Formula & Symmetry & Theory & Result & experimental value \\
\hline
Na$_2$AgF$_6$ & P2$_1$/c, monoclinic & r2SCAN shifted to the HSE06 gap & refractive index n (λ → ∞) 1.73; high-frequency dielectric constant ε$_∞$ 2.98; refractive index at 589 nm 1.82; birefringence in the long-wavelength limit 0.076; birefringence at 589 nm 0.102; direct-transition absorption onset at α = 1 × 10⁴ cm⁻¹ 2.67 eV & - \\
LiMnPaO$_5$ & C2/c, monoclinic & r2SCAN+U shifted to the HSE06 gap & refractive index n (λ → ∞) 2.36; high-frequency dielectric constant ε$_∞$ 5.55; refractive index at 589 nm 2.46; birefringence in the long-wavelength limit 0.264; birefringence at 589 nm 0.288; Abbe number 17 & - \\
LiY4CuO8 & Cmmm & r2SCAN shifted to the HSE06 gap & refractive index n (λ → ∞) 2.07; high-frequency dielectric constant ε$_∞$ 4.29; refractive index at 589 nm 2.16; birefringence in the long-wavelength limit 0.253; birefringence at 589 nm 0.334; direct-transition absorption onset at α = 1 × 10⁴ cm⁻¹ 2.85 eV & - \\
LaPaN$_2$Te & I4mm, tetragonal & r2SCAN shifted to the HSE06 gap + spin-orbit coupling & refractive index n (λ → ∞) 3.03; high-frequency dielectric constant ε$_∞$ 9.15; refractive index at 589 nm 3.55; birefringence in the long-wavelength limit 0.216; birefringence at 589 nm 0.321; direct-transition absorption onset at α = 1 × 10⁴ cm⁻¹ 1.85 eV & - \\
SrCF & C2/m, monoclinic & r2SCAN shifted to the HSE06 gap & refractive index n (λ → ∞) 1.67; high-frequency dielectric constant ε$_∞$ 2.80; refractive index at 589 nm 1.70; birefringence in the long-wavelength limit 0.155; birefringence at 589 nm 0.172; Abbe number 39 & - \\
Cs$_2$NdTmSe$_4$ & P2/m, monoclinic & r2SCAN+rVV10 shifted to the HSE06 gap & refractive index n (λ → ∞) 2.29; high-frequency dielectric constant ε$_∞$ 5.25; refractive index at 589 nm 2.45; birefringence in the long-wavelength limit 0.083; birefringence at 589 nm 0.118; direct-transition absorption onset at α = 1 × 10⁴ cm⁻¹ 3.08 eV & - \\
C$_{14}$H$_9$BrO$_3$S & P2$_1$, monoclinic & r2SCAN+rVV10 shifted to the HSE06 gap & refractive index n (λ → ∞) 2.01; high-frequency dielectric constant ε$_∞$ 4.03; refractive index at 589 nm 2.25; birefringence in the long-wavelength limit 0.690; birefringence at 589 nm 1.148; direct-transition absorption onset at α = 1 × 10⁴ cm⁻¹ 2.75 eV & - \\
orthorhombic SiP2 & Pnma & r2SCAN+rVV10 shifted to the HSE06 gap & refractive index n (λ → ∞) 2.99; high-frequency dielectric constant ε$_∞$ 8.94; refractive index at 589 nm 3.29; birefringence in the long-wavelength limit 0.257; birefringence at 589 nm 0.291; direct-transition absorption onset at α = 1 × 10⁴ cm⁻¹ 2.29 eV & - \\
Cs$_4$U$_2$V$_2$O$_{13}$ & Pmmn, orthorhombic & r2SCAN shifted to the HSE06 gap + spin-orbit coupling & refractive index n (λ → ∞) 1.86; high-frequency dielectric constant ε$_∞$ 3.45; refractive index at 589 nm 1.90; birefringence in the long-wavelength limit 0.046; birefringence at 589 nm 0.056; Abbe number 27 & - \\
Rb$_3$Sn$_2$Br$_4$Cl$_3$ & Imm2, orthorhombic & r2SCAN+rVV10 shifted to the HSE06 gap & refractive index n (λ → ∞) 2.00; high-frequency dielectric constant ε$_∞$ 4.00; refractive index at 589 nm 2.28; birefringence in the long-wavelength limit 0.077; birefringence at 589 nm 0.320; direct-transition absorption onset at α = 1 × 10⁴ cm⁻¹ 2.20 eV & - \\
NaBaSc(BO3)2 & R-3 & r2SCAN shifted to the HSE06 gap & refractive index n (λ → ∞) 1.73; high-frequency dielectric constant ε$_∞$ 3.00; refractive index at 589 nm 1.75; birefringence in the long-wavelength limit 0.061; birefringence at 589 nm 0.065; Abbe number 52 & - \\
KYZnTe$_3$ & Cmcm, orthorhombic & r2SCAN+rVV10 shifted to the HSE06 gap & refractive index n (λ → ∞) 2.58; high-frequency dielectric constant ε$_∞$ 6.65; refractive index at 589 nm 2.88; birefringence in the long-wavelength limit 0.145; birefringence at 589 nm 0.288; direct-transition absorption onset at α = 1 × 10⁴ cm⁻¹ 2.30 eV & - \\
Ca$_6$N$_2$Se$_3$ & R$\bar{3}$c, rhombohedral & r2SCAN shifted to the HSE06 gap & refractive index n (λ → ∞) 2.31; high-frequency dielectric constant ε$_∞$ 5.32; refractive index at 589 nm 2.45; birefringence in the long-wavelength limit 0.031; birefringence at 589 nm 0.041; direct-transition absorption onset at α = 1 × 10⁴ cm⁻¹ 3.18 eV & - \\
La$_4$Zr$_3$O$_{12}$ & P$\bar{1}$, triclinic & r2SCAN shifted to the HSE06 gap & refractive index n (λ → ∞) 2.01; high-frequency dielectric constant ε$_∞$ 4.06; refractive index at 589 nm 2.05; birefringence in the long-wavelength limit 0.044; birefringence at 589 nm 0.048; Abbe number 39 & - \\
NaInGeS$_4$ & Cmcm, orthorhombic & r2SCAN+rVV10 shifted to the HSE06 gap & refractive index n (λ → ∞) 2.21; high-frequency dielectric constant ε$_∞$ 4.88; refractive index at 589 nm 2.31; birefringence in the long-wavelength limit 0.173; birefringence at 589 nm 0.187; direct-transition absorption onset at α = 1 × 10⁴ cm⁻¹ 2.86 eV & - \\
Rb2K2HgP2 & R-3m & r2SCAN+rVV10 shifted to the HSE06 gap & refractive index n (λ → ∞) 2.28; high-frequency dielectric constant ε$_∞$ 5.18; refractive index at 589 nm 2.76; birefringence in the long-wavelength limit 0.663; birefringence at 589 nm 1.199; direct-transition absorption onset at α = 1 × 10⁴ cm⁻¹ 2.22 eV & - \\
Li$_3$SbSe$_4$ & I$\bar{4}$2m, tetragonal & r2SCAN+rVV10 shifted to the HSE06 gap & refractive index n (λ → ∞) 2.32; high-frequency dielectric constant ε$_∞$ 5.39; refractive index at 589 nm 2.55; birefringence in the long-wavelength limit 0.055; birefringence at 589 nm 0.092; direct-transition absorption onset at α = 1 × 10⁴ cm⁻¹ 2.55 eV & - \\
SrAtF & P4/nmm & r2SCAN shifted to the HSE06 gap + spin-orbit coupling & refractive index n (λ → ∞) 2.01; high-frequency dielectric constant ε$_∞$ 4.04; refractive index at 589 nm 2.09; birefringence in the long-wavelength limit 0.088; birefringence at 589 nm 0.108; Abbe number 17 & - \\
LiTaO$_3$ & P4/mbm, tetragonal & r2SCAN shifted to the HSE06 gap & refractive index n (λ → ∞) 2.10; high-frequency dielectric constant ε$_∞$ 4.39; refractive index at 589 nm 2.16; birefringence in the long-wavelength limit 0.008; birefringence at 589 nm 0.010; Abbe number 25 & LiTaO3 (R3c): refractive index = 2.18, electronic permittivity = 4.53 (single crystal, along c, 300 K, infrared reflectivity fit), size of the birefringence = 0.002 (stoichiometric, negative sign) \\
MnP$_2$O$_7$ & P2$_1$/c, monoclinic & r2SCAN+U shifted to the HSE06 gap & refractive index n (λ → ∞) 1.93; high-frequency dielectric constant ε$_∞$ 3.74; refractive index at 589 nm 2.03; birefringence in the long-wavelength limit 0.116; birefringence at 589 nm 0.161; Abbe number 12 & - \\
Li$_3$Y$_3$TiS$_8$ & R$\bar{3}$m, rhombohedral & r2SCAN shifted to the HSE06 gap & refractive index n (λ → ∞) 2.47; high-frequency dielectric constant ε$_∞$ 6.08; refractive index at 589 nm 2.77; birefringence in the long-wavelength limit 0.171; birefringence at 589 nm 0.265; direct-transition absorption onset at α = 1 × 10⁴ cm⁻¹ 2.27 eV & - \\
CoMnV4O12 & P1 & r2SCAN+U shifted to the HSE06 gap & refractive index n (λ → ∞) 2.16; high-frequency dielectric constant ε$_∞$ 4.66; refractive index at 589 nm 2.29; birefringence in the long-wavelength limit 0.164; birefringence at 589 nm 0.232; Abbe number 8.7 & - \\
BaHo2S4 & Pnma & r2SCAN+rVV10 shifted to the HSE06 gap & refractive index n (λ → ∞) 2.35; high-frequency dielectric constant ε$_∞$ 5.50; refractive index at 589 nm 2.46; birefringence in the long-wavelength limit 0.047; birefringence at 589 nm 0.060; direct-transition absorption onset at α = 1 × 10⁴ cm⁻¹ 3.41 eV & - \\
ZnAl$_2$Se$_4$ & I$\bar{4}$2m, tetragonal & r2SCAN shifted to the HSE06 gap & refractive index n (λ → ∞) 2.39; high-frequency dielectric constant ε$_∞$ 5.69; refractive index at 589 nm 2.51; birefringence in the long-wavelength limit 0.016; birefringence at 589 nm 0.016; Abbe number 15 & - \\